Crystal; Symmetry; Functional; Efficiency of a flat lens's zone at 532 nm [%]
orthorhombic Ba4Hf3TiO12; Amm2; Meep, on r²SCAN with the gap of HSE06; 30.1
rhombohedral Ca3N2; R-3c; Meep, on r²SCAN with the gap of HSE06; 32.3
NaBS2; R-3c; Meep, on r²SCAN+rVV10 with the gap of HSE06; 36
BaTeO3; P21/m; Meep, on r²SCAN+rVV10 with the gap of HSE06; 26.8
monoclinic Ga3AlN4; Pm; Meep, on r²SCAN with the gap of HSE06; 39.6
trigonal KNaTeO3; P-3; Meep, on r²SCAN with the gap of HSE06; 14.9
orthorhombic K2GeAs2; Ibam; Meep, on r²SCAN with the gap of HSE06; 18.4
cubic Cd3ZnSe4; P-43m; Meep, on r²SCAN+rVV10 with the gap of HSE06; 28.8
chalcopyrite BeSiAs2; -; Meep, on r²SCAN+rVV10 with the gap of HSE06; 83.7
chalcopyrite ZnSiAs2; -; Meep, on r²SCAN+rVV10 with the gap of HSE06; 47.1